Simulation summary

Ti₂TaC in #12 by DFT-r2SCAN → net magnetic moment μ 0.00 μB/atom